Simulation summary

With r2SCAN, we obtain for 87R-SiC (-2.4% biaxial strain parallel to (112̄0)) a strain energy Es of 21.99 meV atom⁻¹ and a half-trace of the in-plane stress tensor (compression negative) of -14.60 GPa.